Simulation summary

| Compound | Symmetry | Method | Shear modulus μ [GPa] | Young modulus [GPa] |
|---|---|---|---|---|
| intermetallic BaHgPb | #194 | r²SCAN+rVV10 | 18 | 46 |
| CsLi3S2 (cesium lithium sulfide) | #12 | r2SCAN meta-GGA | 15.3 | 38 |
| intermetallic LaIrPb | #189 | r2SCAN meta-GGA | 29.4 | 81 |
| CsRuNb2S3 (cesium ruthenium niobium sulfide) | #6 | r²SCAN+rVV10 | 18 | 47 |